First-principles data

## Sc3C in Immm
HSE06 results
bulk modulus: 73 GPa

## Ta7V6 in R-3m, rhombohedral
PET-MAD-S 1.6 (machine-learned potential) results
bulk modulus: 163 GPa

## Ba2S2Se3Si in Cm, monoclinic
MACE-MPA-0 (machine-learned potential) results
bulk modulus: 24 GPa

## Hf2NiCu3Al2 in P3m1
MACE-MPA-0 (machine-learned potential) results
bulk modulus: 143 GPa

## IrTa4W3 in Pmmm, orthorhombic
PET-MAD-S 1.6 (machine-learned potential) results
bulk modulus: 197 GPa

## AuC2SiV4 in P-6m2, hexagonal
SevenNet-l3i5 (machine-learned potential) results
bulk modulus: 195 GPa

## Sr2AsBr in I41/amd
SevenNet-0 (machine-learned potential) results
bulk modulus: 39 GPa

## Fe4PdPt in F-43m, cubic
r²SCAN results
bulk modulus: 187 GPa

## C3NZr6 in C2, monoclinic
PBEsol results
bulk modulus: 174 GPa

## Ta4W5 in I4/mmm, tetragonal
PET-OMat-S (machine-learned potential) results
bulk modulus: 240 GPa

## CuRuZn2 in Fm-3m, cubic
PET-OMat-S (machine-learned potential) results
bulk modulus: 150 GPa

## Ca3SnPb2Hg3O6Cl6 in Cm
MACE-MPA-0 (machine-learned potential) results
bulk modulus: 39 GPa

## HfS8Ti2Zr in P-1, triclinic
rVV10 results
bulk modulus: 41 GPa

## Al3CuTi2 in P3m1, trigonal
MACE-MPA-0 (machine-learned potential) results
bulk modulus: 94 GPa

## CuPt5 in C2/m, monoclinic
PBEsol results
bulk modulus: 268 GPa

## CoIr3Nb4Pb4 in P-43m, cubic
SevenNet-0 (machine-learned potential) results
bulk modulus: 140 GPa